| Crystal | System | Functional | Remark | Result |
|---|---|---|---|---|
| the gas-phase dissociation BH2(NEt2) → BH(NEt2) + H | - | CCSD(T)//ωB97X-D3(BJ) | not checked against measurements | bond dissociation energy at 0 K 4.52 eV |
| 6-atom Mo cluster on the TiN(111) surface terminated with a monolayer of O substituting for the next N layer | lowest-energy flat-lying configuration | r2SCAN+rVV10 | an idealized termination | shortest Mo-Mo distance within the cluster 2.16 Å; shortest distance to a surface O atom 2.04 Å; net Bader charge on the cluster 2.53 e; net Hirshfeld spin moment on the cluster 0.6 μB; adhesion energy against the free cluster frozen in this shape (positive if bound) 8.20 eV |
| Si(111), with one H on each top Si atom | etch step (*Si)Si(OH)3 + HF(g) → *SiH + SiF(OH)3(g) (HF breaking the last Si-Si back bond; once the site has reacted with 2 H2O), 1.15 nm² cell | ωB97M-V//r2SCAN+rVV10 with a CCSD(T) cluster correction | not checked against measurements | adsorption energy before reaction (negative if bound) -0.47 eV; reaction energy (from the separated reactants to the separated products) -1.80 eV; reaction energy (from the separated reactants to the adsorbed products, before desorption) -2.21 eV; desorption energy of the gaseous product 0.41 eV |
| tetragonal ZrO2 | H_i | r2SCAN | - | Bader charge of the H atom (defect charge +1) 0.58 e; Bader charge of the H atom (defect charge -1) -0.53 e |
| aqueous conversion of [Zr(C2H3O2)2(OH)2(H2O)] (distorted pentagonal bipyramidal, singlet, ligand bound by 4 carboxyl O) to [Zr(C2H3O2)2(OH)2(H2O)2] (octahedral, singlet, ligand bound by 2 carboxyl O) | balanced by liquid water; ligand, in any protonation state: acetate | ωB97M-V/SMD//B3LYP-D4 with no outer waters | not checked against measurements | standard Gibbs energy change at 25 °C 12.4 kJ/mol |
| gaseous BH2(OMe) | name: methoxyborane | ωB97M-V//ωB97X-D3(BJ) | not checked against measurements | vertical ionization energy 11.33 eV; adiabatic ionization energy 10.29 eV |
| bare Co(0001) | ordered monolayer of the phosphonic acid C4H11O3P (R-PO(OH)2 → RPO3H* + ½ H2, R = butyl), 3.81 molecules per nm², 1 per cell | rev-vdW-DF2 | this kind of calculation missed its lab check; such tilts were far too large | tilt of the tails from the surface normal 49 degrees |
| a-SiO2 with 1.4 free OH/nm² | top Si atom (originally bonded to 4 O) carrying 4 CF3COO (the surface has 4 H on its O atoms), periodic surface cell, 1.45 nm² in area | r2SCAN+rVV10 | a state may be metastable; another bridge of the slab opens too; one patch of a glass that a learned potential made; the site is in a strained three-membered ring; the surface is metastable, as it has a lower form | Bader charge of the Si atom 3.35 e; total Bader charge of the ligands -3.37 e; outward displacement of the Si atom 2.46 Å; length of the Si atom's shortest bond to the surface 1.60 Å; number of the Si atom's remaining bonds to the surface 1 |